{"formula": "Mn3Co3AsSb2", "sg": "P-62m", "xc": "DFT-PBE", "formation energy from the elements [eV/atom]": -0.01}
{"formula": "ScInO3", "sg": "C2/m", "case": "(100) surface, 11.5 Å film", "xc": "CHGNet 0.3.0+D3(BJ) (machine-learned potential)", "surface formation energy [J m⁻²]": 1.02}
{"formula": "CdI2-type FeI2", "case": "isolated sheet, 1-layer", "xc": "rev-vdW-DF2", "remark": "not the ground state", "formation energy from the elements [eV/atom]": -0.29}
{"formula": "SnGe3SSe3", "sg": "Pm", "xc": "optB86b-vdW", "calculated electronic band gap [eV]": 0.87}
{"formula": "TaNb3C4", "sg": "C2/m", "case": "hydrogen at the carbon position (next to 4 Nb and 2 Ta), doped with 6.25% hydrogen", "xc": "DFT-PBEsol", "DOS within ~0.4 eV of EF [states/eV per atom]": 0.361}
{"formula": "CsK4", "sg": "C2/m", "case": "(010) face, 14.7 Å thick film", "xc": "DFT (LDA)", "remark": "doubtful", "total density of states (TDOS) at EF [states/eV per atom]": 0.790}
{"formula": "YNbB4", "sg": "Pmmm", "xc": "DFT-PBEsol", "DOS within ~0.4 eV of EF [states/eV per atom]": 0.144}
{"formula": "FeSi-type RuSi", "sg": "P213", "experiment": "RuSi (phase not stated): formation enthalpy = -67 kJ/mol (298 K)", "xc": "DFT-PBEsol", "remark": "doubtful: it includes the strain energy of another functional's geometry", "formation energy from the elements [eV/atom]": -0.68}